Computed values

When the aqueous equilibrium [TaO(OH)3(H2O)2] + HNO2 ⇌ [Ta(NO2)(OH)4(H2O)] + H2O (ligand, in any protonation state: nitrite) is calculated with LC-ωPBE-D3(BJ)/SMD//B3LYP-D4 with no outer waters (remark: not checked against measurements, and ωB97M-V/SMD's mean absolute error on binding constants is 8.1 log units), the base-10 logarithm of the equilibrium constant at 25 °C is 5.0.
When ligand exchange between [TaO(OH)4(H2O)]⁻ and H2O2 yielding [Ta(O2)(OH)4(H2O)]⁻ and H2O in aqueous solution (ligand, in any protonation state: peroxide) is calculated with r2SCAN-D4/SMD//B3LYP-D4 with no outer waters (remark: not checked against measurements, and ωB97M-V/SMD's mean absolute error on binding constants is 8.1 log units), the base-10 logarithm of the equilibrium constant at 25 °C is 7.4.